Calculated properties

Ca2AuAl7 (P4mm) / r²SCAN / density 3.785 g/cm³ / mean distance to the nearest neighbour 2.713 Å / lattice constant a 4.215 Å / lattice constant c 11.51 Å / mean distance from the Au site to its 5 nearest neighbours 2.584 Å
YLa3 (Pm-3m, No. 221) / GGA-PBEsol / density 6.257 g/cm³ / mean distance to the nearest neighbour 3.620 Å / lattice constant a 5.120 Å / mean distance from La to its 12 nearest neighbours 3.620 Å / mean distance from Y to its 12 nearest neighbours 3.620 Å
Pt2Nb (I4/mmm, No. 139) / r²SCAN / density 16.47 g/cm³ / mean distance to the nearest neighbour 2.749 Å / lattice constant a 3.400 Å / lattice constant c 8.425 Å / mean distance from the Nb site to its 10 nearest neighbours 2.782 Å
K2HgBr2Cl2 (C2/m) / r²SCAN / density 3.811 g/cm³ / mean distance to the nearest neighbour 2.847 Å / lattice constant a 14.96 Å / lattice constant b 4.297 Å / lattice constant c 8.028 Å / β of the conventional cell 120.6 °
Hf8Ir2AgAu (I4/mmm) / r²SCAN / density 14.96 g/cm³ / mean distance to the nearest neighbour 2.903 Å / lattice constant a 4.581 Å / lattice constant c 22.40 Å / mean distance from Au to its 12 nearest neighbours 3.066 Å / mean distance from Ag to its 12 nearest neighbours 3.066 Å
NaAsH2 (Cm, No. 8) / GGA-PBEsol / density 2.559 g/cm³ / mean distance to the nearest neighbour 1.803 Å / lattice constant a 7.638 Å / lattice constant b 4.902 Å / lattice constant c 4.054 Å / β of the conventional cell 121.3 °
D03 Fe3Si, -1.2% uniaxial strain along [110] / r²SCAN / density 7.305 g/cm³ / mean distance to the nearest neighbour 2.433 Å / shortest distance from Fe to its first shell of neighbours 2.432 Å / longest distance from Fe to its first shell of neighbours 2.439 Å / mean transverse strain 0.579 %; vs measured: unstrained Fe3Si (D0_3, Fm-3m): density = 7.25 g/cm³ (from lattice parameters)
Ac2SeSTe (P3m1, No. 156) / HSE06 / density 6.661 g/cm³ / mean distance to the nearest neighbour 3.098 Å / mean distance from S to its 4 nearest neighbours 3.002 Å / mean distance from Se to its 4 nearest neighbours 3.001 Å
InGa4Al3N8 (R3m) / r²SCAN / density 5.292 g/cm³ / mean distance to the nearest neighbour 1.926 Å / lattice constant a 3.186 Å / lattice constant c 62.84 Å / mean distance from the N site to its 4 nearest neighbours 1.957 Å
N2IBrCl2 (P-1, No. 2) / r2SCAN+D3(BJ) / density 2.862 g/cm³ / mean distance to the nearest neighbour 1.994 Å / lattice constant a 7.719 Å / lattice constant b 7.757 Å / lattice constant c 7.774 Å / mean distance from Br to its 2 nearest neighbours 2.406 Å
Mg2SrP2 (I4/mmm, No. 139) / HSE06 / density 2.921 g/cm³ / mean distance to the nearest neighbour 2.738 Å / lattice constant a 4.147 Å / lattice constant c 13.11 Å / mean distance from the Mg site to its 4 nearest neighbours 2.568 Å
ZnIn2SnN4 (I-42m) / HSE06 / density 6.737 g/cm³ / mean distance to the nearest neighbour 2.089 Å / lattice constant a 4.871 Å / lattice constant c 9.760 Å / mean distance from the Sn site to its 4 nearest neighbours 2.067 Å